DFT results

When a surface Al atom (bonded to 3 O, and to O of the adsorbate; 0.4 Å above the adsorbate-free surface's top heavy atom) beside reacted acetylacetone (enol) (split into C5H7O2 (on Al) and H (on O)) on bare α-Al2O3(0001) (coverage 0.73 per nm²) is calculated with r²SCAN ΔSCF on r²SCAN+rVV10 geometries (remark: its calibration, in a metal, may not carry over; other products may be lower), the Al 2p3/2 core ionization energy (relative to the vacuum level of the surface with no adsorbate, calibrated using one experimental peak) is 78.60 eV.
We ran r²SCAN ΔSCF on r²SCAN+rVV10 geometries on a surface Al atom (bonded to 3 N, and to O of the adsorbate; level with the adsorbate-free surface's top heavy atom; Al-N 1.80 to 1.90 Å, Al-adsorbate O 1.86 Å) beside reacted acetic acid (split into C2H3O2 (on Al) and H (on N)) on bare AlN(10-10) surface (coverage 1.08 per nm²) (remark: its lab check passed, but had no case like this; its calibration, in a metal, may not carry over; other products may be lower) and found that its Al 2p3/2 core ionization energy (relative to the vacuum level of the surface with no adsorbate, calibrated using one experimental peak) is 77.95 eV.
When a surface Al atom (bonded to 6 Ni and 4 Al, and to O of the adsorbate; level with the adsorbate-free surface's top heavy atom; one of 2 alike) beside reacted N2O (split into N2 (on Ni) and O (on Al and Ni)) on bare NiAl(110) (coverage 1.08 per nm²) is calculated with PBEsol ΔSCF on r²SCAN+rVV10 geometries (remark: its lab check passed, but had no case like this; its calibration, in a metal, may not carry over; other products may be lower), the Al 2p3/2 XPS peak position on a Fermi-referenced binding-energy scale calibrated with one measured line is 72.80 eV.
We ran r²SCAN ΔSCF on r²SCAN+rVV10 geometries on a surface Al atom (bonded to 6 Al, and to Cl and Mo of the adsorbate; 0.3 Å above the adsorbate-free surface's top heavy atom) beside the adsorbed product of the step MoOCl4 → MoOCl3* + Cl* on clean Al(111) (coverage 0.91 per nm²) (remark: its lab check passed, but had no case like this; the product may have lower forms) and found that its Al 2p3/2 XPS peak position on a Fermi-referenced binding-energy scale calibrated with one measured line is 73.11 eV, its ΔEB(Al 2p3/2) relative to the substrate line is 0.46 eV, its initial-state part of BE(Al 2p3/2) − BE(substrate Al 2p3/2) is 0.42 eV and its final-state contribution to the Al 2p3/2 core-level shift relative to the substrate peak is 0.04 eV.
We ran r²SCAN ΔSCF on r²SCAN+rVV10 geometries on an Al atom (bonded to 2 C and Cl, and to F of the surface) of intact adsorbed AlMe2Cl on α-cristobalite SiO2(101) with 4.9 F per nm² (coverage 0.61 per nm²) (remark: its lab check passed, but had no case like this; its calibration, in a metal, may not carry over) and found that its Al 2p3/2 core ionization energy (relative to the vacuum level of the surface with no adsorbate, calibrated using one experimental peak) is 79.68 eV.
We ran RPBE ΔSCF on r²SCAN+rVV10 geometries on an Al atom (bonded to 2 C and Cl, and to 2 Ru and Al of the surface) of intact adsorbed AlMe2Cl on bare RuAl(110) surface (coverage 1.00 per nm²) (remark: its lab check passed, but had no case like this; its calibration, in a metal, may not carry over; at best metastable, as a reacted form is lower) and found that its Al 2p3/2 XPS peak position on a Fermi-referenced binding-energy scale calibrated with one measured line is 72.96 eV.